Calculated properties

Compound & Space group & Theory & Result \\
\hline
AgLiS & Cmcm & LDA & density 4.763 g/cm^3; mean nearest-neighbour distance 2.373 angstrom; lattice parameter a 4.521 angstrom; cell length b 6.422 angstrom; c lattice constant 7.055 angstrom; ⟨d⟩ from the Li site to its 3 NNs 2.402 angstrom \\
ordered Zn0.25Cd0.75S & P-43m & PBEsol & density 4.731 g/cm^3; mean nearest-neighbour distance 2.408 angstrom; lattice parameter a 5.712 angstrom; ⟨d⟩ from the S site to its 4 NNs 2.476 angstrom \\